Calculated properties

La2PAs (P4/mmm) by HSE06 → formation energy -1.81 eV per atom
GeTaV (No. 139) by PBEsol → formation energy -0.15 eV per atom
V2CuGa (Ama2) by PBEsol → formation energy -0.01 eV per atom
ordered ScAl0.5In0.5Te3 (No. 8) by rev-vdW-DF2 → formation energy -0.73 eV per atom
Pt3RuSi4Sr2 (No. 115) by AM05 → formation energy -0.89 eV per atom
CuNiZr4 (No. 97) by PET-OMat-S (machine-learned potential) → formation energy -0.22 eV per atom
Zr2Ru3NiSi2Ge (Amm2) by SCAN (remark: doubtful: it includes the strain energy of another functional's geometry) → formation energy -0.67 eV per atom
AsHgP (No. 24) by r2SCAN → formation energy 0.05 eV per atom